BaZn₂Ga₂ in I4/mmm | DFT-r2SCAN | total magnetic moment per atom 0.0 μ_B/atom
NaHg₄F₅ in I4/mmm | DFT-r2SCAN | calculated density 9.02 g/cm³ | signed distance to the hull of all other phases (positive above) 93 meV per atom | atomisation energy per atom 2.32 eV per atom